{"formula": "rhombohedral Eu₂SbI", "sg": "R3̄m", "xc": "r2SCAN+rVV10", "remark": "the magnetic order is undecided", "max. atomic moment [μ_B]": 6.91, "spontaneous magnetization [T]": 0.00, "abs(P(E_F)) [%]": 0.0, "magnetic energy difference ΔE = E_other − E_FM (lowest-energy other order) [meV per magnetic atom]": -2}
{"formula": "tetragonal CoFe(AsO₄)₂", "sg": "P4̄", "xc": "r2SCAN+U", "max. atomic moment [μ_B]": 3.83, "spontaneous magnetization [T]": 0.06, "magnetic energy difference ΔE = E_other − E_FM (lowest-energy other order) [meV per magnetic atom]": -9.9}
{"formula": "CuCl-IV", "observed": "CuCl (nantokite, F-43m): formation enthalpy = -137.2 kJ/mol (298 K)", "xc": "r2SCAN meta-GGA", "enthalpy of formation [eV/atom]": -0.53}
{"formula": "trigonal CeOs₃Al₂", "sg": "P3̄m1", "xc": "r2SCAN meta-GGA", "net magnetization [μB per atom]": 0.00}
{"formula": "cubic Fe₂CuGe", "sg": "F4̄3m", "xc": "r2SCAN meta-GGA", "mean atomic volume [Å^3/atom]": 12.3}
{"formula": "orthorhombic Cs₂CoSe₂", "sg": "Ibam", "xc": "r2SCAN+rVV10", "net magnetization [μB per atom]": 0.00}
{"formula": "hexagonal CaHgBi", "sg": "P6₃mc", "xc": "r2SCAN meta-GGA", "mean atomic volume [Å^3/atom]": 30.6}
{"formula": "orthorhombic BaF₂·H₂O", "sg": "Imm2", "xc": "r2SCAN+rVV10", "mean atomic volume [Å^3/atom]": 12.1}
{"formula": "tetragonal Cs₂SrBr₂Cl₂", "sg": "I4/mmm", "xc": "r2SCAN+rVV10", "mean atomic volume [Å^3/atom]": 40.2}
{"formula": "MgSiO2(OH)2", "sg": "Pm", "xc": "r2SCAN+D3", "net magnetization [μB per atom]": 0.00}
{"formula": "ZrP2", "sg": "Pa-3", "xc": "DFT (PBE)", "net magnetization [μB per atom]": 0.00}
{"formula": "tetragonal TaMoO₄", "sg": "I4₁md", "xc": "HSE06 hybrid DFT", "calculated direct gap E_g^dir [eV]": 1.76, "ρ_calc [g/cm3]": 7.99}